Simulation summary

Formula	Space group	Case	Method	Remark	Defect formation enthalpy ΔHf [eV]
SnGe	R3m	neutral Ge vacancy (site 3 of 7), 42-atom cell, Ge-rich	PET-OMAD-S (machine-learned potential)	-	1.3
CrPd14Ga	P4/mmm, No. 123	neutral palladium vacancy (VPd) (site 2 of 5), 32-atom host supercell, chemical potentials taken from the elemental phases	r2SCAN meta-GGA	-	1.3
Mg15Mn	P-6m2, No. 187	neutral magnesium vacancy (VMg) (site 2 of 5), 48-atom supercell, Mg-rich conditions	SevenNet-l3i5 (machine-learned potential)	-	0.6
ScRhCu2	P4/mmm, No. 123	neutral scandium vacancy (VSc), 32-atom host supercell, chemical potentials taken from the elemental phases	HSE06 hybrid DFT	doubtful: it includes the strain energy of another functional's geometry	3.1
Ba2CuZn3Sn4	P-4m2, No. 115	neutral zinc vacancy (VZn) (4-fold site), 30-atom host supercell, chemical potentials taken from the elemental phases	r2SCAN meta-GGA	doubtful	0.8
Mg2Au	Pnma, No. 62	neutral magnesium antisite on the gold site (MgAu), 24-atom supercell, Au-rich conditions	DFT-LDA	doubtful: it includes the strain energy of another functional's geometry	2.5
In3GaP2As2	Fmm2, No. 42	neutral arsenic antisite on the phosphorus site (AsP), 32-atom host supercell, chemical potentials taken from the elemental phases	HSE06 hybrid DFT	doubtful: it includes the strain energy of another functional's geometry	0.0
Lu2GeSiO7	Cm, No. 8	neutral lutetium vacancy (VLu), 33-atom host supercell, chemical potentials taken from the elemental phases	BLYP+D3	doubtful: it includes the strain energy of another functional's geometry	14.9
Sc3Rh2PdGa3	P31m, No. 157	neutral scandium antisite on the rhodium site (ScRh), 27-atom host supercell, chemical potentials taken from the elemental phases	DFT (PBEsol)	-	2.3
Hf3PtCu2Zn3	P31m, No. 157	neutral interstitial carbon (C_i), 27-atom host supercell, chemical potentials taken from the elemental phases	HSE06 hybrid DFT	doubtful: it includes the strain energy of another functional's geometry	0.2
CsK3Au2Sb2	Pm, No. 6	neutral potassium vacancy (VK) (site 2 of 3), 32-atom host supercell, chemical potentials taken from the elemental phases	r2SCAN+D3(BJ)	-	1.6
Ba3In5	P63/mmc, No. 194	neutral barium vacancy (VBa) (14-fold site), 32-atom supercell, Ba-rich conditions	MACE-MPA-0 (machine-learned potential)	-	1.8
Cs2NiCl5	I4mm, No. 107	neutral cesium vacancy (VCs), 32-atom host supercell, chemical potentials taken from the elemental phases	DFT (PBEsol)	-	4.8
Sc8C5	C2/m, No. 12	neutral scandium vacancy (VSc) (site 3 of 3), 26-atom supercell, Sc-rich conditions	OFR2	doubtful: it includes the strain energy of another functional's geometry	4.4
RaSr3S4	Cmmm, No. 65	neutral native strontium interstitial (Sr_i), 32-atom host supercell, chemical potentials taken from the elemental phases	DFT (PBEsol)	-	3.5
Mg4PtCu	I422	neutral Pt-on-Cu antisite, 48-atom cell, from the pure elements	HSE06 hybrid DFT	doubtful: it includes the strain energy of another functional's geometry	-1.9
Ga6NAs4Sb	Cm, No. 8	neutral gallium vacancy (VGa) (site 3 of 6), 36-atom host supercell, chemical potentials taken from the elemental phases	DFT-LDA	doubtful: it includes the strain energy of another functional's geometry	1.6
Zn7S5Te2	Cm, No. 8	neutral zinc antisite on the tellurium site (ZnTe) (site 1 of 2), 28-atom host supercell, chemical potentials taken from the elemental phases	DFT (PBEsol)	doubtful: it relaxed to a cell whose proportions differ from the given one's by over 8%	3.3
La3Pd	Cmcm, No. 63	neutral lanthanum vacancy (VLa) (15-fold site), 24-atom supercell, Pd-rich conditions	optB88-vdW	doubtful: it includes the strain energy of another functional's geometry	1.5
MgMn2SnO6	R3, No. 146	neutral manganese vacancy (VMn) (site 1 of 2), 40-atom host supercell, chemical potentials taken from the elemental phases	r2SCAN+rVV10	-	4.0
CsTlO2	R-3m, No. 166	neutral thallium vacancy (VTl), 28-atom host supercell, chemical potentials taken from the elemental phases	mBEEF	doubtful: it includes the strain energy of another functional's geometry	5.5
HfZrSe3Te	C2/m, No. 12	neutral hafnium antisite on the zirconium site (HfZr) (next to 6 Se), 36-atom host supercell, chemical potentials taken from the elemental phases	MACE-MPA-0+D3(BJ) (machine-learned potential)	-	-0.1
Hf3Ta2Ge3	P63/mcm, No. 193	neutral interstitial neon (Ne_i), 32-atom host supercell, chemical potentials taken from the elemental phases	PET-MAD-S 1.6 (machine-learned potential)	-	4.1
Al6As5Sb	C222, No. 21	neutral arsenic vacancy (VAs) (site 2 of 3), 24-atom host supercell, chemical potentials taken from the elemental phases	DFT (PBEsol)	-	3.6
In2Al2N3P	Pm	neutral In-on-P antisite (next to 2 Al and 2 In), 32-atom cell, from the pure elements	OFR2	doubtful: it includes the strain energy of another functional's geometry	2.4
InGa7P7As	Cm	neutral Ga-on-P antisite (site 1 of 4), 32-atom cell, from the pure elements	r2SCAN meta-GGA	-	2.8
MgPtAl5	P4/mmm, No. 123	neutral magnesium antisite on the platinum site (MgPt), 28-atom host supercell, chemical potentials taken from the elemental phases	HSE06 hybrid DFT	doubtful: it includes the strain energy of another functional's geometry	4.9
antiperovskite Co3PdN	-	neutral cobalt antisite on the palladium site (CoPd), 35-atom host supercell, chemical potentials taken from the elemental phases	DFT (PBEsol)	-	0.2
Rb2GeCl4Br2	I4/mmm, No. 139	neutral germanium vacancy (VGe), 36-atom host supercell, chemical potentials taken from the elemental phases	r2SCAN meta-GGA	-	6.9
Ga2Al3	R-3m, No. 166	neutral aluminum vacancy (VAl) (next to 9 Al and 3 Ga), 65-atom supercell, Al-rich conditions	DFT-LDA	doubtful: it includes the strain energy of another functional's geometry	0.5
Na2SrPbCl6	R3, No. 146	neutral interstitial hydrogen (H_i), 40-atom host supercell, chemical potentials taken from the elemental phases	DFT (PBEsol)	-	2.6
Cd8S7Se	R3m	neutral S interstitial, 48-atom cell, from the pure elements	PET-OMat-S (machine-learned potential)	-	1.7